Computed values

[LAK on r2SCAN geometries] amorphous InGaZnO4 with a low mass density of 4.75 g cm⁻³, O atom (bonded to 1 In and 3 Zn; 3.28 Å from the defect) at an O vacancy holding one H (charge -1; as H on metal; the missing O was bonded to 3 In; nearest metals In at 1.6 Å, In at 1.9 Å, In at 2.1 Å, Zn at 3.0 Å and Zn at 3.3 Å) (remark: such values missed their lab check; a learned potential made the glass; it may ionize in a larger cell; metals trap two of the electrons, and in HSE06 such forms are almost never as stable as charge +1): ¹⁷O QCC (C_Q) = 2.26 MHz